Calculated properties

When a (010)-oriented surface of monoclinic Mo2Ta2C3 (C2/m, No. 12) (7.7 Å thick) is calculated with mBEEF, the work function is 3.96 eV. When a (001)-oriented surface of orthorhombic Co3NbTi2 (Imma, No. 74) (17.6 Å thick) is calculated with LDA, the work function is 4.07 eV. When the (11-20) surface of Ta2RuCoSi2 (R-3m) (3.9 Å film) is calculated with r2SCAN+rVV10, the work function is 4.10 eV. We ran r²SCAN on a (001)-oriented surface of monoclinic PdGeBi (C2/m, No. 12) (15.0 Å thick) (remark: doubtful) and found that its work function is 4.15 eV. When a (100)-oriented surface of tetragonal Ga5Mn2 (P4/mbm, No. 127) (13.0 Å thick) is calculated with r2SCAN+rVV10, the work function is 4.24 eV. We ran PBEsol on a (10-10)-oriented surface of hexagonal GaPd2La (P6_3/mmc, No. 194) (11.4 Å thick) and found that its work function is 3.44 eV. When a (101)-oriented surface of tetragonal NiCeSb2 (P4/nmm, No. 129) (11.8 Å thick) is calculated with mTASK, the work function is 4.14 eV. When a substitutional aluminum impurity at the germanium site (4-fold site) in a sheet of Ge2Te3 (Al doping level: 25%) is calculated with MS-PBEl, the work function is 4.91 eV. When a (001)-oriented surface of A15 molybdenum (5.6 Å thick) is calculated with HSE06, the work function is 4.07 eV. Experimentally, Mo (Im-3m) has a work function of 4.5 eV (single crystal, (001) face, thermionic emission). When a (010)-oriented surface of orthorhombic GaPdMg (Pnma, No. 62) (8.3 Å thick) is calculated with r²SCAN, the work function is 4.17 eV. We ran TASK on a (110)-oriented surface of L21 Ru2TiGe (6.4 Å thick) and found that its work function is 3.92 eV. When a (10-10)-oriented surface of hexagonal MnGe (manganese monogermanide) (P6/mmm, No. 191) (11.6 Å thick) is calculated with r²SCAN, the work function is 4.47 eV. We ran r²SCAN on a (010)-oriented surface of triclinic Sc5SeS5 (P-1, No. 2) (10.9 Å thick) and found that its work function is 3.40 eV. When a (010)-oriented film of SnIn2Au3 (slab thickness of about 8 Å, surface indexed in the ordered cell) is calculated with PBEsol, the work function is 4.03 eV. When a (11-20)-oriented surface of rhombohedral Sn2Pd4MgSr (R-3m, No. 166) (4.5 Å thick) is calculated with rev-vdW-DF2, the work function is 3.86 eV. We ran LDA on a (100)-oriented surface of stannite HgCu2SiTe4 (9.1 Å thick) and found that its work function is 4.57 eV.